{"compound": "the gas-phase dissociation CdH2⁺ → CdH⁺ + H", "method": "ωB97M-V//ωB97X-D3(BJ)", "remark": "not checked against measurements", "dissociation energy at 0 K [eV]": 0.40}